Calculated properties

an α-In2Se3-type monolayer of In2Se3, at -2% biaxial strain, relaxed from a polar start, fourfold metal below and sixfold above; PBEsol with spin-orbit coupling (remark: not checked against measurements; another form is lower than the polar one); Γ-point valence band edge referenced to the upper vacuum level: -6.106 eV; E$_C$(Γ) − E$_{vac}$,top: -5.351 eV
InGaZnO$_4$ in a low-density amorphous state at 5.24 g/cm³, interstitial H (charge 0; as H on metal; nearest metals Zn at 1.8 Å, In at 2.7 Å, In at 3.0 Å, Zn at 3.4 Å and Zn at 3.5 Å); r2SCAN meta-GGA (remark: not checked against measurements; a learned potential made the glass; this form is never the stable one in HSE06); square root of the second central moment of the full EPR spectrum due to In, Ga and H hyperfine interactions: 21.3 mT; standard deviation of the full EPR spectrum due to In, Ga and H hyperfine splittings excluding the largest-contributing nucleus: 9.1 mT; normalized participation ratio of the spin density (~170-atom cell): 0.028